DFT results

r²SCAN+U run on monoclinic FePO4 (iron phosphate) (space group C2/c, #15) finished: density = 3.13 g/cm³, energy above the lowest-energy combination of other phases = -22 meV/atom; vs measured: FePO4 (α, trigonal, P3121): density 3.02 g/cm³
HSE06+D3 run on rhombohedral Br6 Ge1 Hf1 (space group R-3, #148) finished: computed min. direct gap = 3.00 eV, density = 5.28 g/cm³, energy above the lowest-energy combination of other phases = 29 meV/atom
r²SCAN+U run on orthorhombic FeTaO4 (iron(III) tantalate) (space group Cmmm, #65) finished: shear modulus μ = 104 GPa, Young's modulus = 269 GPa
r2SCAN run on tetragonal K1 Na1 O1 (space group I4122, #98) finished: mean atomic volume = 18.4 Å^3/atom
r²SCAN+rVV10 run on hexagonal Cs1 S3 Ta1 (space group P63mc, #186) finished: mean atomic volume = 27.5 Å^3/atom
r2SCAN run on hexagonal N5 Ta4 V1 (space group P63/mmc, #194) finished: density = 13.45 g/cm³, atomization energy per atom = 7.36 eV atom⁻¹, electronic density of states at the Fermi level N(EF) = 0.161 per eV per atom
r²SCAN+U run on monoclinic Co1 O2 Rb1 (space group C2, #5) finished: density = 4.46 g/cm³, energy above the lowest-energy combination of other phases = 8 meV/atom; vs measured: Co1 O2 Rb1 (orthorhombic, Pbca): density 4.46 g/cm³ (powder, directly measured, not X-ray density)
r2SCAN run on triclinic Cu1 Ga4 Ni1 S8 (space group P1, #1) finished: formation enthalpy = -0.66 eV atom⁻¹
r2SCAN run on SrAu3Zn2 (space group P6/mmm) finished: formation enthalpy = -0.50 eV atom⁻¹
r²SCAN+D4 run on AlPNCl5 (space group P-1) finished: formation enthalpy = -1.25 eV atom⁻¹
HSE06+D3 run on trigonal Bi2 Mg1 Sr1 Zn1 (space group P3m1, #156) finished: formation enthalpy = -0.58 eV atom⁻¹
r2SCAN run on rhombohedral Eu1 Hf1 N4 Zr2 (space group R-3m, #166) finished: density = 9.20 g/cm³, energy above the lowest-energy combination of other phases = 22 meV/atom, atomization energy per atom = 6.71 eV atom⁻¹, electronic density of states at the Fermi level N(EF) = 0.28 per eV per atom
r2SCAN run on NaLiTa2O6 (space group P-31m) finished: mean atomic volume = 13.0 Å^3/atom
PBE run on cubic Al1 H6 K2 Na1 (space group Fm-3m, #225) finished: mean atomic volume = 13.4 Å^3/atom
r²SCAN+rVV10 run on hexagonal As1 Li1 Sr1 (space group P-6m2, #187) finished: density = 3.93 g/cm³, atomization energy per atom = 3.33 eV atom⁻¹
PBEsol+DMFT at 600 K run on triclinic Fe2 Na1 O4 (space group P-1, #2), double counting: following, kelvin: 600 finished: magnetic-ion contribution to the states at the poorer edge of the DMFT gap (0 if there is no gap or a wide band sets it) = 43 %
r2SCAN run on cubic Ba2 H1 Pd4 (space group F-43m, #216) finished: mean atomic volume = 19.5 Å^3/atom
r²SCAN+U+rVV10 run on monoclinic F8 Mn1 Sb1 (space group C2/c, #15) (remark: the magnetic order is undecided) finished: magnetic moment per atom = 0.00 Bohr magnetons per atom
r²SCAN+D4 run on Ti2PTe2 (space group R-3m) finished: formation enthalpy = -1.05 eV atom⁻¹
r2SCAN run on Mn2Sb2Te5 (space group P63/mmc) finished: transport spin polarization for the optimal current direction = 0.0 %, largest altermagnetic splitting between spin-up and spin-down bands = 0.00 eV, mean altermagnetic band splitting = 0.000 eV, energy by which the lowest altermagnetic ordering is favored over its best non-AM competitor = -0.7 meV per magnetic atom
PBE run on hexagonal As3 Au1 K3 Zn2 (space group P-62m, #189) finished: magnetic moment per atom = 0.00 Bohr magnetons per atom
r²SCAN+rVV10 run on RbK2LuBr6 (space group P21) finished: formation enthalpy = -2.05 eV atom⁻¹
r2SCAN run on orthorhombic Ca1 Eu1 O6 Zr2 (space group Pmn21, #31) finished: density = 5.87 g/cm³, energy above the lowest-energy combination of other phases = 4 meV/atom, atomization energy per atom = 6.85 eV atom⁻¹
r2SCAN run on monoclinic Cs1 F6 Na1 Th1 (space group Cc, #9) finished: formation enthalpy = -3.79 eV atom⁻¹